Computed values

Q: What does DFT-r2SCAN give for SrMg2 (space group Fd-3m)?
A: The volume-normalised absorption cross-section of a small spherical particle in water over 400–700 nm is 36 μm²/μm³ and the volume-normalised absorption cross-section of a small spherical particle in water over 700–1350 nm is 3.0 μm²/μm³.

Task: estimate the DFT-r2SCAN result for the 119Sn Mössbauer spectrum of monoclinic KPu2SnCl8 (space group P2/m, No. 10).
Answer: isomer shift at Sn nuclei (CaSnO3 or SnO2 standard) 4.38 mm/s, ΔEQ(Sn) -0.50 mm/s, principal EFG component Vzz at the Sn site 6.02 ×10²¹ V/m² and EFG asymmetry (Sn) 0.01